Calculated properties

At the SOGGA level, Nb3VC2Si2 [Pm] shows a heat of formation of -0.59 eV atom⁻¹.